| Compound | Symmetry | Case | Theory | Remark | Equilibrium activation energy Q for diffusion via Nb vacancies in the Nb-rich limit, measured from its lowest-energy site [eV] | Activation energy for Nb-vacancy-mediated diffusion at equilibrium under N-rich conditions, referenced to the most stable site [eV] |
|---|---|---|---|---|---|---|
| niobium nitride (NbN) | P-6m2 | germanium impurity atoms dissolved, chemical-potential range limited by precipitation of the pure elements or by vacancies forming spontaneously, without other compounds as competing phases | PBEsol on r²SCAN geometries | the same calculation in r2SCAN missed its lab check | 6.61 | 3.32 |